Crystal; Space group; System; Method; Result
CaAu2Zn3; P6/mmm; (11-21) surface; r²SCAN; electron work function 3.93 eV
intermetallic MgMnFe; Amm2; -; r²SCAN; enthalpy of formation 0.13 eV atom⁻¹
Bi5Fe2O12 (bismuth iron oxide); C2/m; -; r²SCAN; net magnetic moment μ 0.00 μ_B/atom
CoNbO4; C2/m; -; r2SCAN+U; incompressibility 193 GPa
CaTa2Al4; I4/mmm; (100) surface; r²SCAN; specific surface energy 1.80 J/m2
Ga2Si4O11; P1; -; Boltzmann equation in r2SCAN+rVV10; "r2SCAN BTE coherent share of κ_lat at 300 K 8.00 %; lattice thermal conductivity anisotropy ratio κ_max/κ_min at 300 K (BTE, r2SCAN) 7.22; worst-direction phonon thermal conductivity k_ph at 300 K (Boltzmann transport, r2SCAN) 1.39 W/(m·K); average phonon linewidth-to-frequency ratio at 300 K from the Boltzmann transport equation with r2SCAN 2.40 %; average lattice thermal conductivity at 300 K (r2SCAN+rVV10) 6.51 W/(m·K)"
intermetallic Y2Sc3Rh2; C2/m; -; linear response in LDA; maximum Stoner product Iχ_0 0.70
BaCu(PO4)F; P212121; -; r2SCAN+U; "mean free path at which the normalized cumulative κ_ph reaches 0.5 at 300 K in r²SCAN+U BTE calculations 23.9 nm; four-phonon contribution to the total scattering rate of heat-carrying phonons at 300 K (BTE, r2SCAN+U) 9.8 %"